First-principles data

[DFT (r2SCAN)] GeNiY (Pnma): bulk modulus B = 112 GPa